1. (110) half-Heusler HfPbPt surface, 11.3 Å film: DFT-r2SCAN electron work function 4.2 eV
2. AlSr, thin (11-20)-oriented layer, about 9 Å thick, with Ga for the outermost Al: DFT-HSE06 electron work function 3.1 eV